SrMg3Si2 in C2/m by r2SCAN => Drude plasma energy ħΩ_p 2.49 eV, root-mean-square Fermi velocity 4.40 ×10⁵ m/s, bulk resistivity × electron mean free path 37.5 ×10⁻¹⁶ Ω m², ωp,min 1.22 eV, maximum plasma frequency 2.96 eV, figure of merit ρλ along the optimal transport axis 27.8 ×10⁻¹⁶ Ω m²
ordered Ba0.25Sr0.25Ca0.5 in Cmcm by r2SCAN => Drude plasma energy ħΩ_p 1.38 eV, root-mean-square Fermi velocity 2.54 ×10⁵ m/s, bulk resistivity × electron mean free path 77.6 ×10⁻¹⁶ Ω m², ωp,min 0.98 eV, maximum plasma frequency 1.89 eV, figure of merit ρλ along the optimal transport axis 42.5 ×10⁻¹⁶ Ω m²
LaRh4Se8 in R-3m by r2SCAN => Drude plasma energy ħΩ_p 1.32 eV, root-mean-square Fermi velocity 1.45 ×10⁵ m/s, bulk resistivity × electron mean free path 44.6 ×10⁻¹⁶ Ω m², ωp,min 1.01 eV, maximum plasma frequency 1.44 eV, figure of merit ρλ along the optimal transport axis 38.1 ×10⁻¹⁶ Ω m²
W10Si3B3 in Fmm2 by r2SCAN => Drude plasma energy ħΩ_p 4.21 eV, root-mean-square Fermi velocity 4.21 ×10⁵ m/s, bulk resistivity × electron mean free path 12.6 ×10⁻¹⁶ Ω m², ωp,min 3.91 eV, maximum plasma frequency 4.46 eV, figure of merit ρλ along the optimal transport axis 10.9 ×10⁻¹⁶ Ω m²
Cu2CoSn3S8 in R-3m by r2SCAN => Drude plasma energy ħΩ_p 1.01 eV, root-mean-square Fermi velocity 1.71 ×10⁵ m/s, bulk resistivity × electron mean free path 93.5 ×10⁻¹⁶ Ω m², ωp,min 0.88 eV, maximum plasma frequency 1.07 eV, figure of merit ρλ along the optimal transport axis 81.4 ×10⁻¹⁶ Ω m²
CuIn3Ga3Ge2 in P-62m by r2SCAN => Drude plasma energy ħΩ_p 6.97 eV, root-mean-square Fermi velocity 9.83 ×10⁵ m/s, bulk resistivity × electron mean free path 10.5 ×10⁻¹⁶ Ω m², ωp,min 6.96 eV, maximum plasma frequency 6.99 eV, figure of merit ρλ along the optimal transport axis 10.4 ×10⁻¹⁶ Ω m²
La2Ni4Ga3Sn in P-4m2 by r2SCAN => Drude plasma energy ħΩ_p 3.92 eV, root-mean-square Fermi velocity 3.92 ×10⁵ m/s, bulk resistivity × electron mean free path 13.8 ×10⁻¹⁶ Ω m², ωp,min 2.89 eV, maximum plasma frequency 4.34 eV, figure of merit ρλ along the optimal transport axis 11.1 ×10⁻¹⁶ Ω m²
Ti5Mn in P4/mmm by r2SCAN => Drude plasma energy ħΩ_p 2.96 eV, root-mean-square Fermi velocity 2.37 ×10⁵ m/s, bulk resistivity × electron mean free path 14.4 ×10⁻¹⁶ Ω m², ωp,min 2.22 eV, maximum plasma frequency 3.26 eV, figure of merit ρλ along the optimal transport axis 11.7 ×10⁻¹⁶ Ω m²
La2Au3Si in Fmmm by r2SCAN => Drude plasma energy ħΩ_p 2.96 eV, root-mean-square Fermi velocity 3.72 ×10⁵ m/s, bulk resistivity × electron mean free path 24.6 ×10⁻¹⁶ Ω m², ωp,min 2.50 eV, maximum plasma frequency 3.20 eV, figure of merit ρλ along the optimal transport axis 22.3 ×10⁻¹⁶ Ω m²
LaCo2Al2B in P4/mmm by r2SCAN => Drude plasma energy ħΩ_p 3.40 eV, root-mean-square Fermi velocity 4.05 ×10⁵ m/s, bulk resistivity × electron mean free path 18.7 ×10⁻¹⁶ Ω m², ωp,min 3.02 eV, maximum plasma frequency 3.58 eV, figure of merit ρλ along the optimal transport axis 17.5 ×10⁻¹⁶ Ω m²
Mg3Ni2Sn3 in Cmcm by r2SCAN => Drude plasma energy ħΩ_p 4.79 eV, root-mean-square Fermi velocity 6.40 ×10⁵ m/s, bulk resistivity × electron mean free path 14.6 ×10⁻¹⁶ Ω m², ωp,min 4.03 eV, maximum plasma frequency 5.23 eV, figure of merit ρλ along the optimal transport axis 12.7 ×10⁻¹⁶ Ω m²
La2Mn2Si2C in C2/m by r2SCAN => Drude plasma energy ħΩ_p 1.62 eV, root-mean-square Fermi velocity 2.03 ×10⁵ m/s, bulk resistivity × electron mean free path 41.2 ×10⁻¹⁶ Ω m², ωp,min 1.56 eV, maximum plasma frequency 1.71 eV, figure of merit ρλ along the optimal transport axis 36.1 ×10⁻¹⁶ Ω m²
La5Al2As in I4/mcm by r2SCAN => Drude plasma energy ħΩ_p 2.03 eV, root-mean-square Fermi velocity 2.26 ×10⁵ m/s, bulk resistivity × electron mean free path 29.6 ×10⁻¹⁶ Ω m², ωp,min 1.64 eV, maximum plasma frequency 2.64 eV, figure of merit ρλ along the optimal transport axis 19.0 ×10⁻¹⁶ Ω m²
Ni7Sn2GeAs2 in I4/mmm by r2SCAN => Drude plasma energy ħΩ_p 4.00 eV, root-mean-square Fermi velocity 5.56 ×10⁵ m/s, bulk resistivity × electron mean free path 18.2 ×10⁻¹⁶ Ω m², ωp,min 1.42 eV, maximum plasma frequency 4.79 eV, figure of merit ρλ along the optimal transport axis 12.7 ×10⁻¹⁶ Ω m²
La3Mg2Zn9 in Immm by r2SCAN => Drude plasma energy ħΩ_p 2.77 eV, root-mean-square Fermi velocity 3.19 ×10⁵ m/s, bulk resistivity × electron mean free path 24.1 ×10⁻¹⁶ Ω m², ωp,min 2.24 eV, maximum plasma frequency 3.35 eV, figure of merit ρλ along the optimal transport axis 17.0 ×10⁻¹⁶ Ω m²
Sr2Pd3Sb in R-3m by r2SCAN => Drude plasma energy ħΩ_p 4.15 eV, root-mean-square Fermi velocity 6.19 ×10⁵ m/s, bulk resistivity × electron mean free path 19.2 ×10⁻¹⁶ Ω m², ωp,min 3.48 eV, maximum plasma frequency 5.23 eV, figure of merit ρλ along the optimal transport axis 13.6 ×10⁻¹⁶ Ω m²
La2Zn2InGa in P3m1 by r2SCAN => Drude plasma energy ħΩ_p 1.33 eV, root-mean-square Fermi velocity 4.02 ×10⁵ m/s, bulk resistivity × electron mean free path 134 ×10⁻¹⁶ Ω m², ωp,min 0.74 eV, maximum plasma frequency 1.54 eV, figure of merit ρλ along the optimal transport axis 104 ×10⁻¹⁶ Ω m²
PtSiBi in C2/m by r2SCAN => Drude plasma energy ħΩ_p 4.80 eV, root-mean-square Fermi velocity 7.89 ×10⁵ m/s, bulk resistivity × electron mean free path 17.6 ×10⁻¹⁶ Ω m², ωp,min 4.11 eV, maximum plasma frequency 5.76 eV, figure of merit ρλ along the optimal transport axis 12.1 ×10⁻¹⁶ Ω m²
Au2ZnBi in P21/m by r2SCAN => Drude plasma energy ħΩ_p 6.12 eV, root-mean-square Fermi velocity 9.38 ×10⁵ m/s, bulk resistivity × electron mean free path 13.1 ×10⁻¹⁶ Ω m², ωp,min 5.76 eV, maximum plasma frequency 6.53 eV, figure of merit ρλ along the optimal transport axis 12.5 ×10⁻¹⁶ Ω m²
Hf2MnCo2Al5 in P4/mbm by r2SCAN => Drude plasma energy ħΩ_p 2.13 eV, root-mean-square Fermi velocity 2.40 ×10⁵ m/s, bulk resistivity × electron mean free path 30.6 ×10⁻¹⁶ Ω m², ωp,min 2.08 eV, maximum plasma frequency 2.24 eV, figure of merit ρλ along the optimal transport axis 25.8 ×10⁻¹⁶ Ω m²
Ba3Ag4 in C2/m by r2SCAN => Drude plasma energy ħΩ_p 2.63 eV, root-mean-square Fermi velocity 3.64 ×10⁵ m/s, bulk resistivity × electron mean free path 28.5 ×10⁻¹⁶ Ω m², ωp,min 2.24 eV, maximum plasma frequency 3.03 eV, figure of merit ρλ along the optimal transport axis 23.3 ×10⁻¹⁶ Ω m²
Er3NiSi3 in C2/m by r2SCAN => Drude plasma energy ħΩ_p 2.40 eV, root-mean-square Fermi velocity 2.83 ×10⁵ m/s, bulk resistivity × electron mean free path 25.7 ×10⁻¹⁶ Ω m², ωp,min 2.11 eV, maximum plasma frequency 2.83 eV, figure of merit ρλ along the optimal transport axis 18.9 ×10⁻¹⁶ Ω m²
CaLa4Y in P4/mmm by r2SCAN => Drude plasma energy ħΩ_p 2.52 eV, root-mean-square Fermi velocity 2.92 ×10⁵ m/s, bulk resistivity × electron mean free path 24.1 ×10⁻¹⁶ Ω m², ωp,min 1.18 eV, maximum plasma frequency 2.97 eV, figure of merit ρλ along the optimal transport axis 17.5 ×10⁻¹⁶ Ω m²
Fe2Pd9Ag in P4/mmm by r2SCAN => Drude plasma energy ħΩ_p 5.03 eV, root-mean-square Fermi velocity 4.55 ×10⁵ m/s, bulk resistivity × electron mean free path 11.7 ×10⁻¹⁶ Ω m², ωp,min 4.75 eV, maximum plasma frequency 5.16 eV, figure of merit ρλ along the optimal transport axis 10.4 ×10⁻¹⁶ Ω m²
MnCoRuZn in F-43m by r2SCAN => Drude plasma energy ħΩ_p 2.39 eV, root-mean-square Fermi velocity 1.76 ×10⁵ m/s, bulk resistivity × electron mean free path 17.1 ×10⁻¹⁶ Ω m²
La4IrGe3 in Pmm2 by r2SCAN => Drude plasma energy ħΩ_p 2.43 eV, root-mean-square Fermi velocity 2.81 ×10⁵ m/s, bulk resistivity × electron mean free path 25.4 ×10⁻¹⁶ Ω m², ωp,min 1.48 eV, maximum plasma frequency 3.19 eV, figure of merit ρλ along the optimal transport axis 16.1 ×10⁻¹⁶ Ω m²
Pt2Mo-type MoNi2 by r2SCAN => Drude plasma energy ħΩ_p 5.42 eV, root-mean-square Fermi velocity 4.43 ×10⁵ m/s, bulk resistivity × electron mean free path 8.28 ×10⁻¹⁶ Ω m², ωp,min 4.08 eV, maximum plasma frequency 6.95 eV, figure of merit ρλ along the optimal transport axis 5.61 ×10⁻¹⁶ Ω m²
Nb2Ru5Ir in Pbam by r2SCAN => Drude plasma energy ħΩ_p 6.25 eV, root-mean-square Fermi velocity 4.70 ×10⁵ m/s, bulk resistivity × electron mean free path 6.54 ×10⁻¹⁶ Ω m², ωp,min 5.99 eV, maximum plasma frequency 6.57 eV, figure of merit ρλ along the optimal transport axis 5.94 ×10⁻¹⁶ Ω m²
Ba3Sc2O7 in I4/mmm by r2SCAN => Drude plasma energy ħΩ_p 1.59 eV, root-mean-square Fermi velocity 1.53 ×10⁵ m/s, bulk resistivity × electron mean free path 32.0 ×10⁻¹⁶ Ω m², ωp,min 1.28 eV, maximum plasma frequency 1.72 eV, figure of merit ρλ along the optimal transport axis 28.0 ×10⁻¹⁶ Ω m²
FeRh4In3 in P4/mmm by r2SCAN => Drude plasma energy ħΩ_p 3.18 eV, root-mean-square Fermi velocity 4.44 ×10⁵ m/s, bulk resistivity × electron mean free path 25.0 ×10⁻¹⁶ Ω m², ωp,min 2.41 eV, maximum plasma frequency 3.50 eV, figure of merit ρλ along the optimal transport axis 21.7 ×10⁻¹⁶ Ω m²
GdIrCu in Imma by r2SCAN => Drude plasma energy ħΩ_p 3.56 eV, root-mean-square Fermi velocity 4.24 ×10⁵ m/s, bulk resistivity × electron mean free path 17.4 ×10⁻¹⁶ Ω m², ωp,min 3.39 eV, maximum plasma frequency 3.67 eV, figure of merit ρλ along the optimal transport axis 16.5 ×10⁻¹⁶ Ω m²
Pd5In in C2/m by r2SCAN => Drude plasma energy ħΩ_p 4.71 eV, root-mean-square Fermi velocity 4.38 ×10⁵ m/s, bulk resistivity × electron mean free path 11.3 ×10⁻¹⁶ Ω m², ωp,min 3.94 eV, maximum plasma frequency 5.20 eV, figure of merit ρλ along the optimal transport axis 9.75 ×10⁻¹⁶ Ω m²